Computed values

compound & symmetry & functional & electrical resistivity at 300 K [μΩ·cm] \\
\hline
MoReB & Fmmm & DFT (PBEsol) & 21.3 \\
Ni$_{3}$HgInS$_{2}$ & R-3m & DFT (PBEsol) & 19.8 \\
CaSiH & Cmcm & DFT (r2SCAN) & 31.0 \\
ThRh$_{2}$Ge$_{2}$ & I4/mmm & DFT (PBEsol) & 28.4 \\
YbCdPb & P6$_{3}$mc & DFT (r2SCAN) & 35.8 \\
SrAlSi2 & P-3m1 & DFT (PBEsol) & 52.1 \\
YAl$_{2}$Si$_{2}$ & P-3m1 & DFT (r2SCAN) & 15.0 \\
Li$_{2}$PtH$_{2}$ & I4/mmm & DFT (r2SCAN) & 9.1 \\